[LDA] Sr/Mo co-substituted HfO2 (monoclinic, P21/c) with cation fractions of 6.25% and 6.25%, respectively, zero pressure, one Hf28Sr2Mo2O64 SQS (remark: not checked against measurements): relative energy (polar Pca2_1 phase = 0) = -27.5 meV per formula unit
[ωB97M-V/SMD//B3LYP-D4] Si-N cleavage reaction in silicon nitride wet etching by aqueous HF2⁻ (model cluster Si(NH2)2(OH)-NHSiH3), no further explicit waters, etchant at 1 mol/L, associative path (remark: this method missed its lab check; probably overstates the barrier, as another protonated group would leave first; with so few waters the barrier may be far off; ωB97M-V's Si-N barriers are far below those from measured etch rates): gas-phase electronic term ΔE‡_gas of the Gibbs energy of activation at 25 °C = -0.5 kJ mol⁻¹, implicit-solvent correction to the activation free energy at 25 °C = 81.9 kJ mol⁻¹, contribution of the zero-point energy change to the free energy of activation at 25 °C = -11.9 kJ mol⁻¹, thermal contribution to the activation enthalpy (excluding zero-point energy) at 25 °C = 0.4 kJ mol⁻¹, entropic contribution (−TΔS‡) to the Gibbs free energy of activation at 25 °C = 0.2 kJ mol⁻¹
[r2SCAN+rVV10] wurtzite-phase ZnO(10-10) carrying 3.0 terminal OH/nm², 3.0 bridging OH/nm² and 3.0 H2O/nm², reaction O-H* + Zr(NMe2)4 → O-Zr(NMe2)3* + HNMe2 (first ligand exchange), 1.34 nm² supercell (remark: not checked against measurements): energy of the separated products relative to the separated reactants = -1.56 eV, reaction energy at the most stable site found, from separated reactants to separated products = -1.75 eV, energy of the adsorbed products relative to the separated reactants, before desorption = -1.80 eV, energy of desorption of the gaseous product = 0.24 eV
[optB88-vdW//rev-vdW-DF2] Al(CH3)3Cl(ads) → Al(CH3)3(ads) + Cl(ads) on Al/Cu-terminated η2-CuAl(001) in the b < c < a axis setting (remark: this method puts whole depositions too far uphill): surface reaction energy ΔE, each adsorbate in its own cell = -0.20 eV
[HSE06-D3(BJ)//r2SCAN+rVV10] GaF3(01-12) with one added GaF3 unit, reaction Ga* + TMEDA(g) → Ga(TMEDA)* (TMEDA = tetramethylethylenediamine) at the added Ga atom (originally bonded to 6 F), 2.01 nm² cell (remark: not checked against measurements): ΔE_uptake of the ligand = -3.09 eV
[r2SCAN+rVV10//rev-vdW-DF2] loss of one H atom from adsorbed CHCCHC to the Al/Ru-terminated RuAl(110) surface, leaving CCHCC* and H* (remark: not checked against measurements; the slab's lower magnetic state isn't used): surface reaction energy ΔE, each adsorbate in its own cell = -0.09 eV
[B2GP-PLYP-D3(BJ)//ωB97X-D3(BJ)] gas-phase ion-pair formation e⁻ + Ru(CO)(tBu-dad) → Ru(CO)⁺ + tBu-dad⁻ + e⁻, tBu-dad: 1,4-di-tert-butyl-1,4-diazabutadiene (remark: not checked against measurements; a ground state's spin is unsure): 0 K thermochemical threshold energy = 10.78 eV
[DD-r2SCAN] beta-silicon nitride, Ti_Si-B_Si complex, global-minimum configuration found for each charge state (remark: the pair may not be bound; not checked against measurements): E(-2/-1) - E_VBM = 4.57 eV, pressure derivative of the (-1/-2) level position above the valence-band maximum = 20 meV/GPa, pressure coefficient of EC − ε(-1/-2) = -6 meV/GPa
[HSE06 on r2SCAN geometries] In-Ga-O in the amorphous phase (In:Ga at. ratio 1:5), O atom (bonded to 1 In and 2 Ga; 3.13 Å from the defect) at an O vacancy holding two H (charge 0; as two H on metals; the missing O was bonded to 1 In and 2 Ga; nearest metals Ga at 1.6 Å, Ga at 2.1 Å, In at 2.4 Å, Ga at 3.2 Å and Ga at 3.6 Å) (remark: such values missed their lab check; a learned potential made the glass): ¹⁷O NMR quadrupolar coupling parameter C_Q = 4.51 MHz
[HSE06 on r2SCAN geometries] In-Zn-O in the amorphous phase (In:Zn at. ratio 1:2), In atom (bonded to 5 O; to 4 O without the defect; 3.26 Å from the defect) at an O vacancy (charge +2; the missing O was bonded to 1 In and 3 Zn; nearest metals Zn at 1.8 Å, In at 2.5 Å, Zn at 2.5 Å, Zn at 2.6 Å and In at 3.3 Å) (remark: such values missed their lab check, which had only other elements; a learned potential made the glass; includes a lasting rearrangement of the glass): quadrupole coupling constant C_Q of ¹¹⁵In = -231 MHz
[PBEsol on r2SCAN geometries] Sb_Ta in a-Ta4N, sample mean, one value per site (remark: not checked against measurements; a learned potential made the glass; other atoms move most in some hops; only 2 sites gave a value; sites were chosen for an easy hop of the host's atom): migration barrier into a neighboring Ta vacancy = 1.39 eV
[DD-PBE0 on HSE06 geometries] m-zirconia, Mg_Zr-Cl_O complex, charge 0, spin 1/2, on the O site with 3 Zr at a mean 2.09 Å, about C1 symmetry, nucleus: Zr with 6 O at 2.05 to 2.25 Å and 1 Cl at 2.67 Å, 5.1 Å from the atom with the most spin (remark: this charge is never the stable one): ⁹¹Zr quadrupole coupling constant CQ = -44.9 MHz, spin-up minus spin-down electron count in the atom's Voronoi cell = 0.009 electrons
[harmonic transition-state theory on rev-vdW-DF2] O3* → O2* + O* step on the (10-15) facet of Ru precovered with 1.2 DMPD per nm², 1.69 nm² cell, dmpd: 2,4-dimethylpentadienyl (remark: this method missed its lab check on clean surfaces' barriers; no saddle was found on the path): log10 of the unblocked reaction probability per gas-surface encounter at 300 °C (no blocking by the layer) = 0.0
[HSE06] HfO2/SiO2/strained-Si0.5Ge0.5(001) stack (Si in-plane lattice parameter), Hf atom (bonded to 8 O at 2.08 to 2.46 Å; 2.1 Å into the amorphous HfO2 from the SiO2/HfO2 interface nearest the channel's upper face) in a stack (remark: one small model of the interface; the alloy is an ordered stand-in): q_IAO(Hf) in the ground state = 1.53 e
[r2SCAN on HSE06 geometries] rutile tin dioxide [P42/mnm, tetragonal], Sb_Sn-In_Sn complex, charge +1, spin 1/2, about Cs symmetry, nucleus: Sb with 6 O at 1.96 to 2.01 Å, part of the defect, 5.08 Å from the atom with the most spin (remark: the isotropic part lacks core polarization; in a test radical the isotropic part was over 25% off the all-electron value): A_iso(¹²¹Sb) = -2.52 MHz, axial hyperfine parameter b of ¹²¹Sb (A∥ = A_iso + 2b) = 0.12 MHz
[r2SCAN+rVV10 on rev-vdW-DF2 geometries] pristine Rh(111), ordered monolayer of the carboxylic acid C12H22O2 (R-COOH → RCOO* + ½ H2, R = undec-10-enyl), areal density 4.6 nm⁻², 2-molecule supercell (remark: this kind of calculation missed its lab check; such changes were mostly too negative): work function change upon coating = -1.23 eV
[TASK] near-interface N vacancy in Al2O3/Al0.25Ga0.75N(0001), 3.5 Å into the Al0.25Ga0.75N from interface 2 (N-face (000-1) Al0.25Ga0.75N against Al2O3), site bonded to 4 Ga (remark: one site in one model; the same calculation in HSE06 missed its lab check): trap energy ET − EV for the +1/-1 transition, with respect to the Al0.25Ga0.75N valence band = 2.90 eV
[PBEsol] a single Sn adatom at a close-packed step of Mo(110) (remark: the same calculation in r2SCAN+rVV10 missed its lab check on metal adatoms): adsorption energy at the step foot, relative to the free atom (negative = bound) = -5.484 eV
[PBEsol on r2SCAN+rVV10 geometries] isolated slab with 6 metal-atom layers built from bulk P21/c ZrO2 in the (001) orientation, p(2×1), clean surfaces, 2 Al on Zr sites plus 1 O vacancy per 54 Å², dopants one cation layer below the surface (remark: the same calculation in r2SCAN+rVV10 missed its lab check; the doped film is only metastable with the dopants in the middle): energy of segregation from the centre of the film (negative if exothermic) = -0.389 eV per Al
[PW6B95-D3(BJ)//ωB97X-D3(BJ)] the reactant complex of the gas-phase abstraction Rh(EtCp)(CO)2 + F → Rh(cyclo[C(CHCH3)CHCHCHCH])(CO)2 + HF, doublet (remark: not checked against measurements): relative enthalpy at 298 K (vs. separated reactants) = -194.0 kJ mol⁻¹
[r2SCAN+rVV10] cubic Mg3CdTe4 [P-43m, cubic], Bi_Cd, atomically ordered alloy: nearest-neighbor Bi-Te distance (charge state -1) = 3.02 Å, Bi dopant offset from the lattice site at q = -1 = 1.12 Å
[ωB97M-V//ωB97X-D3(BJ)] VCl4 + N2H4 → V(NH2NH)Cl3 + HCl (gas-phase protonolysis): Eckart tunnelling factor κ at 100 °C for the highest TS = 1, Eckart tunnelling factor κ at 200 °C for the highest TS = 1, Eckart tunnelling factor κ at 300 °C for the highest TS = 1, Eckart tunnelling factor κ at 400 °C for the highest TS = 1
[rev-vdW-DF2] Al(CH3)3 adsorbed on the Al-terminated (110) face of Al3Ti after preadsorption of 3.6 N(CH3)2 species per nm², supercell area of 1.4 nm² (remark: an adsorbed state may be short-lived; it may split as it lands): Al–C bond distance in the adsorbate = 1.97 Å
[PBE0-D3(BJ)//ωB97X-D3(BJ)] Rh(acac)(cod) + H2O2 → Rh(OOH)(cod) + Hacac (gas phase), Hacac: acetylacetone (enol), acac: acetylacetonate, cod: 1,5-cyclooctadiene (remark: the same calculation in ωB97M-V missed its lab check on transition metals' reaction enthalpies): ΔH of reaction at 298 K = 91.3 kJ mol⁻¹
[binary-encounter-Bethe (BEB) theory on G0W0 levels//ωB97X-D3(BJ)] gaseous NbO2Br, name: bromodioxoniobium (remark: not checked against measurements): maximum total electron-impact ionization cross section = 11.7 Å², electron energy at the ionization cross section maximum = 78 eV
[transition-state theory on r2SCAN+rVV10] a-GeSe2, reaction Ge-Se + H2S → Ge-SH + H-Se of one molecule with one Ge-Se bond, attack on Ge bonded to 4 Se, cleaving one typical 2.36 Å bond to Se that bridges 2 Ge at 102° (remark: not checked against measurements; a learned potential made the glass; no tunnelling or back reaction): log10 of the pre-exponential factor in s⁻¹ at 900 °C, including the zero-point contribution = 12.4
[PBEsol on r2SCAN+rVV10 geometries] RP Ca4Hf3O10, (001) film, 0% epitaxial strain, P21/c phase, ideal RP cell axes, a ≤ b (remark: not checked against measurements; the Ruddlesden-Popper cell can't hold tilts that may lower it): mean Born dynamical charge of calcium in the a direction = 2.38 e, average Born effective charge of Ca along the b axis = 2.38 e, site-averaged BEC of Ca along c = 2.48 e, mean Born dynamical charge of hafnium in the a direction = 5.58 e, average Born effective charge of Hf along the b axis = 5.58 e, site-averaged BEC of Hf along c = 5.22 e
[PW6B95-D3(BJ)//ωB97X-D3(BJ)] the gas-phase protolysis YCl3 + HCOOH → Y(HCOO)Cl2 + HCl (remark: the same calculation in ωB97M-V missed its lab check on transition metals' reaction enthalpies): ΔH of reaction at 298 K = -49.0 kJ mol⁻¹
[r2SCAN] Co [P63/mmc], in biaxial tension in (10-10), equal strains in the plane, free along its normal: in-plane Cauchy stress (σ1 + σ2)/2 under 0.8% biaxial strain = 2.33 GPa, in-plane Cauchy stress (σ1 + σ2)/2 under 1.4% biaxial strain = 4.02 GPa, in-plane Cauchy stress (σ1 + σ2)/2 under 1.7% biaxial strain = 4.75 GPa, in-plane Cauchy stress (σ1 + σ2)/2 under 2% biaxial strain = 5.43 GPa, in-plane Cauchy stress (σ1 + σ2)/2 under 2.2% biaxial strain = 5.68 GPa
[ωB97X-D3(BJ)] reactant complex of the gas-phase protolysis Sc(Me-amd)Cp2 + N2H4 → Sc(Me-amd)(NH2NH)Cp + CpH, singlet; Me-amd: N,N'-dimethylacetamidinate: entropy minus the summed entropies of the isolated reactants, all at 1 bar and 298 K = -192.1 J/(mol K), Hirshfeld charge of the first reactant fragment = -0.18 e
[r2SCAN] wurtzite gallium nitride [P63mc, hexagonal], F_i-Li_Ga complex, net spin moment: 0 μB for charge +1, 1 μB for charge 0 (remark: the same atoms are lower as another defect; the spin is unsure; may be a broken-symmetry spin state; the carrier's state changes on the way, so the curve is extrapolated; the carrier changes its orbital on the way; one charge would lose its carrier to a band; from an extrapolated curve; such barriers missed their lab check, and real ones can be far lower): Marcus-theory energy barrier to electron capture, initial charge +1 = 2.14 eV
[LAK on r2SCAN geometries] In-Ga-O in the amorphous phase (In:Ga at. ratio 2:1), In atom (bonded to 5 O; 3.55 Å from the defect) at an O vacancy (charge 0; the missing O was bonded to 2 In and 1 Ga; nearest metals In at 1.9 Å, In at 2.1 Å, Ga at 2.2 Å, In at 3.6 Å and In at 3.6 Å) (remark: such values missed their lab check, which had only other elements; a learned potential made the glass; it may ionize in a larger cell): quadrupole coupling constant C_Q of ¹¹⁵In = 224 MHz